{"formula": "α-Al2O3", "sg": "R-3c", "case": "Si–Si defect pair (Si_{Al}–Si_{Al}), in its lowest form at each charge", "xc": "DD-r²SCAN", "remark": "the pair may not be bound; not checked against measurements", "defect relaxation volume in charge state +2 at E_F = E_VBM [Å^3]": -4.4, "charge-state +2 relaxation volume, Fermi level pinned to the conduction band edge [Å^3]": 11.7, "strain derivative of the defect formation energy, dE_f/dε, for biaxial tension in the (001) plane, q = +2, E_F at the VBM [meV/%]": 297, "minimum ∂E_form/∂ε over orientations, uniaxial tension along [100] with lateral relaxation, charge state +2, Fermi level at E_v [meV/%]": 104, "formation energy change per unit tensile strain under [100] uniaxial stress, highest value over orientations, q = +2, E_F at the valence band maximum [meV/%]": 107}
{"formula": "diamond cubic Si", "case": "Sb–Si defect pair (Sb_{Si}–Si_{i}), net spin 0 μB at charge +1 and 1 μB at charge 0, in a metastable form at charge +1", "xc": "HSE06", "remark": "it has rearranged away from the named sites; such values missed their lab check", "emission FWHM at 0 K for electron capture in charge state +1 [eV]": 0.06, "emission bandwidth at 0 K for hole capture by a center of charge 0 [eV]": 0.05}
{"formula": "Si0.5Ge0.5(100)-2×1 with one F saturating the dangling bond of each dimer atom", "case": "etch step F2(g) → F (on a further Si) + F (on the site's own Si), with the surface's Ge-Si and Si-Ge parted (the first reaction of F2 near the Si-Si back bond of (*Ge)(*Si)SiF2; once the site has reacted with 1 F2), at a site with one Si that starts bonded to F at 1.59, F at 1.59, Si at 2.34 and Ge at 2.38 Å, 1.22 nm² cell", "xc": "r²SCAN+rVV10", "remark": "this method missed its lab check on barriers; another bond may react more easily; one random arrangement of the alloy; the saddle may be that of another motion", "barrier height ΔE‡ above the adsorbed pre-reaction complex [eV]": 0.04, "barrier height relative to the separated reactants [eV]": -0.15, "reverse barrier height [eV]": 7.06, "overall E_a (max. rise from any state to a later state) [eV]": 0.04}
{"formula": "P42/nmc tetragonal HfO2 containing 3.12% calcium and 6.25% tantalum on the metal sites", "case": "stress-free, one quasi-random Hf29Ta2CaO64 cell", "xc": "PBEsol", "remark": "not checked against measurements; the tetragonal cell is distorted, and is tetragonal only on average", "pseudocubic lattice parameter, shortest axis [Å]": 5.075, "intermediate pseudocubic lattice constant [Å]": 5.080, "largest of the three pseudocubic cell lengths [Å]": 5.127}
{"formula": "F-43m phase of ZnTe with Br-for-Te substitution at 6.25% of the Te positions (doping level 1.1×10²¹ cm⁻³)", "case": "periodic array of neutral dopants, at the undoped r2SCAN+rVV10 lattice, no spin-orbit coupling", "xc": "r2SCAN", "remark": "not checked against measurements", "electron Fermi energy (E_F − E_c) from the unperturbed host band structure at the same carrier concentration [eV]": 0.693, "D(E_F) for rigid bands of the pure host at matched electron density [per eV per cm³]": 7.2e+21}
{"formula": "adsorbed CH2CH splitting into adsorbed CH2 and CH on tetragonal MoSi2(110) with Mo/Si termination", "xc": "optB88-vdW//rev-vdW-DF2", "remark": "the same calculation in rev-vdW-DF2 missed its lab check", "activation barrier relative to the adsorbed reactant [eV]": 0.91}
{"formula": "anatase-phase TiO2(001) slab, originally clean, partially S-exchanged (10.9 O per nm² replaced)", "case": "1.28 nm² cell", "xc": "rev-vdW-DF2//r²SCAN+rVV10", "remark": "a rebuilt layer, which a real surface needn't reach; the starting surface has a lower form", "vacuum level shift relative to the unmodified surface, referenced to the electrostatic potential deep in the slab [eV]": 1.14}
{"formula": "hydroxylated (101) surface of α-cristobalite SiO2, 4.9 OH nm⁻², all single silanols", "case": "reaction O-Mn(iPr-amd)* + H2O → O-Mn(OH)* + HiPr-amd (co-reactant's ligand exchange; following O-H* + Mn(iPr-amd)2 → O-Mn(iPr-amd)* + HiPr-amd; the grafted Mn is bonded to one O and one OH of the surface; iPr-amd = N,N'-diisopropylacetamidinato), 1.63 nm² cell", "xc": "transition-state theory on rev-vdW-DF2//r²SCAN+rVV10", "remark": "r2SCAN+rVV10 missed its lab check on barriers; a higher saddle may lie on the way; a lower path may exist; the products lie above the transition state; the saddle may be that of another motion", "log10(rate/s⁻¹) per free site from the gas at 1 Torr, 100 °C": 3.7, "log10(rate/s⁻¹) per free site from the gas at 1 Torr, 200 °C": 3.6, "log10(rate/s⁻¹) per free site from the gas at 1 Torr, 300 °C": 3.6, "log10(rate/s⁻¹) per free site from the gas at 1 Torr, 400 °C": 3.6, "log10 k (s⁻¹) for barrier crossing from the adsorbed state, 100 °C": 5.5, "log10 k (s⁻¹) for barrier crossing from the adsorbed state, 200 °C": 7.4}
{"formula": "amorphous phase of In-Ga-Zn-O with 2:1:3 cation stoichiometry", "case": "Zn atom (bonded to 4 O at 1.86 to 2.03 Å), defect-free, quenched sample 3", "xc": "r²SCAN with semicore states", "remark": "such values missed their lab check; a learned potential made the glass", "C_Q(⁶⁷Zn) [MHz]": 25.4}
{"formula": "isolated slab with 6 metal-atom layers built from bulk ferroelectric Pca21 ZrO2 in the (010) orientation", "case": "polar axis c, 2×1 cell, bare, doped with 1 Al for Zr and 1 interstitial H per 54 Å² cell, dopants in the outermost cation layer", "xc": "r²SCAN+rVV10", "remark": "not checked against measurements", "Al doping energy ΔE with uptake of corundum Al2O3 and H2O and release of m-ZrO2 [eV per Al]": -0.935, "vacuum-level offset of the doped film minus that of the undoped film (dopant-side face relative to the opposite face) [eV]": -0.90}
{"formula": "reaction HfCp2N* → HfCpN* + (Cp)* on Hf/N-terminated HfN(100)", "xc": "RPBE//rev-vdW-DF2", "remark": "an adsorbate's ring lies on the surface, and has nearly left its metal", "activation barrier relative to the adsorbed reactant [eV]": 0.24}
{"formula": "amorphous phase of In-Ga-Zn-O with 3:1:1 cation stoichiometry", "case": "O atom (of those within 4 Å) whose 1s level changes most at an O vacancy holding two H (charge 0)", "xc": "r²SCAN ΔSCF", "remark": "not checked against measurements; a learned potential made the glass; some sites aren't minima in HSE06; some sites include a lasting rearrangement of the glass", "avg. ΔBE(O 1s) (8 sites, vs. mean O BE of the defect-free film) [eV]": 0.00, "lowest of 8 site-resolved oxygen 1s binding-energy shifts, with the oxygen mean in the defect-free film taken as zero [eV]": -0.58, "O 1s chemical shift with respect to the average O 1s binding energy in the defect-free film, highest of 8 sites [eV]": 0.85, "1-sigma scatter of the oxygen 1s core-electron binding energy shift (ΔCEBE) across 8 sites [eV]": 0.55}
{"formula": "amorphous Ga-Zn oxide (Ga:Zn = 1:1)", "case": "Ga atom (bonded to 4 O at 1.81 to 1.95 Å) (the higher in coupling of 2 such), defect-free, quenched sample 5", "xc": "LAK on r²SCAN geometries", "remark": "such values missed their lab check; a learned potential made the glass", "⁷¹Ga quadrupole coupling constant (C_Q) [MHz]": 25.9}
{"formula": "ZrHfO4", "sg": "Pc", "case": "N–Y defect pair (N_{O}–Y_{Zr}), polar orthorhombic phase, Hf and Zr in alternate (001) planes, charge +1, spin 1/2, on the O site with 2 Hf and 1 Zr at a mean 2.11 Å, about C1 symmetry, nucleus: Hf with 6 O at 2.01 to 2.20 Å and 1 N at 2.16 Å, 2.16 Å from the atom with the most spin", "xc": "HSE06", "remark": "the isotropic part lacks core polarization", "principal component of A(¹⁷⁷Hf) with the smallest absolute value [MHz]": -11.0, "hafnium-177 hyperfine interaction tensor eigenvalue with the middle absolute value [MHz]": -12.3, "¹⁷⁷Hf A-tensor eigenvalue of largest magnitude [MHz]": -12.4}
{"formula": "amorphous InZnO_x (In/Zn = 1/2)", "case": "In atom (neighbours O at 2.08, 2.12, 2.14 and 2.18 Å; H at 1.87 Å; nearest metal In at 3.10 Å; 1.87 Å from the defect) at an O vacancy holding two H (charge +2; as one H on metal and a hydroxyl; the missing O was bonded to 2 In and 2 Zn; nearest metals In at 2.1 Å, Zn at 2.1 Å, Zn at 2.4 Å, In at 2.8 Å and Zn at 3.0 Å)", "xc": "r2SCAN", "remark": "not checked against measurements; a learned potential made the glass; without the cell's charged background, about 0.2 eV higher per unit of positive charge; with the core hole its sign may differ", "initial-state contribution to the In 1s binding energy shift from the average over In atoms in the defect-free film [eV]": 0.17, "initial-state In 1s core-level shift (CLS) from the same atom's binding energy in the pristine structure [eV]": 0.38}
{"formula": "hydrolytic splitting of the Ge–Ge bond of the Ge model cluster GeH(GeH3)(OH)-GeH3 in water with the help of H3PO4", "case": "3 further explicit waters, etchant at 1 mol/L, direct path with no adduct", "xc": "ωB97M-V/C-PCM//B3LYP-D4", "remark": "this method missed its lab check", "ΔG(separated reactants → reactant complex) at 25 °C [kJ mol⁻¹]": 32.5, "free energy of the first transition state (Ge–O bond formation, Ge–Ge bond breaking and hydrogen transfer) with respect to the isolated reactants at 25 °C [kJ mol⁻¹]": 159.8, "ΔG(separated reactants → intermediate) at 25 °C, with the bond cleaved and a new substituent on the central atom [kJ mol⁻¹]": 165.6, "Gibbs free energy of the product complex relative to the separated reactants at 25 °C [kJ mol⁻¹]": 26.9}
{"formula": "wurtzite AlN with Zn on 16.7% of the cation sites and Zr on 16.7% of the cation sites", "case": "(0001) film at -2% biaxial strain, one quasi-random Al32Zn8Zr8N48 cell, uniform polarization reversal through the layered hexagonal structure", "xc": "r²SCAN+rVV10", "remark": "this method missed its lab check; real films switch at far lower fields", "intrinsic switching field from the maximum slope of the energy path, forward [MV/cm]": 37.0, "intrinsic E_c from the steepest slope of the path (backward) [MV/cm]": 36.8}
{"formula": "β-Si3N4(0001) slab capped with 6.0 NH2/nm² and 6.0 NH/nm²", "case": "etch step (*N)2HfF2 + HF(g) + H2O(g) → (*N)HfF3 + *NH + H2O(g) (HF breaking the Hf-N back bond, with H2O as the proton's relay; once the site has reacted with 1 HF; Hf in place of the reacting Si atom; the site also has a dative bond to *NH; the site also has a dative bond to *NH2), 1.50 nm² cell", "xc": "r²SCAN+rVV10", "remark": "a proton is already shared or passed in the adsorbed state", "ZPVE correction to ΔE_coads of the two molecules in the pre-reaction state [eV]": 0.22}
{"formula": "protolytic elimination of HBr from NbBr5 + HCOOH to form Nb(HCOO)Br4 in the gas phase", "xc": "ωB97X-D3(BJ)", "ΔS_r(T = 298 K, P = 1 bar) [J/(mol K)]": -24.1}
{"formula": "a-SiOₓ, x = 1.75, with a single Rh interstitial", "case": "charge +2, Fermi level at mid-gap, mean over cells' lowest sites", "xc": "DD-PBE0 on r²SCAN geometries", "remark": "not checked against measurements; the glass is a bond-switching model", "insertion energy relative to an isolated Rh atom [eV]": 1.05}
{"formula": "gas-phase insertion pathway from SiH(CH3)3 + SiF2 to CH3SiH(CH3)SiF2CH3", "xc": "transition-state theory with Eckart tunneling on PW6B95-D3(BJ)//ωB97X-D3(BJ)", "remark": "the same calculation in ωB97M-V missed its lab check on rates; may be far slower at low pressure", "log10 of the high-pressure-limit rate constant (cm³ molecule⁻¹ s⁻¹) at 100 °C": -31.7, "log10 of the high-pressure-limit rate constant (cm³ molecule⁻¹ s⁻¹) at 200 °C": -28.1, "log10 of the high-pressure-limit rate constant (cm³ molecule⁻¹ s⁻¹) at 300 °C": -25.8, "log10 of the high-pressure-limit rate constant (cm³ molecule⁻¹ s⁻¹) at 400 °C": -24.1}
{"formula": "amorphous InZnO_x (In/Zn = 2/1)", "case": "O atom (bonded to 2 In and 2 Zn at 1.95 to 2.24 Å), defect-free, quenched sample 5", "xc": "r²SCAN with semicore states", "remark": "such values missed their lab check; a learned potential made the glass", "¹⁷O quadrupolar coupling constant C_Q [MHz]": 2.60}
{"formula": "diamond (C)", "case": "N–S defect pair (N_{C}–S_{C}), charge 0, spin 1/2, about Cs symmetry, nucleus: C with 3 C at 1.49 to 1.53 Å and 1 S at 1.77 Å, 1.77 Å from the atom with the most spin", "xc": "r²SCAN on HSE06 geometries", "remark": "this charge is never the stable one; in a test radical the isotropic part was over 25% off the all-electron value", "carbon-13 contact hyperfine coupling [MHz]": 166, "dipolar part of the ¹³C hyperfine interaction, (A∥ − A_iso)/2 [MHz]": 11.0}
{"formula": "wurtzite GaN", "case": "Sn–H defect pair (Sn_{Ga}–H_{i}), net spin 1 μB at charge +1 and 0 μB at charge 0, in a metastable form at charge +1", "xc": "DD-r²SCAN", "remark": "one charge is never the lowest (negative U); such barriers missed their lab check, and real ones can be far lower", "Marcus barrier height for electron trapping at the defect with charge +1 [eV]": 0.45, "classical hole capture barrier at charge 0 from the configuration coordinate diagram [eV]": 0.16, "Marcus activation energy for hole capture by the defect in charge state 0 [eV]": 0.03}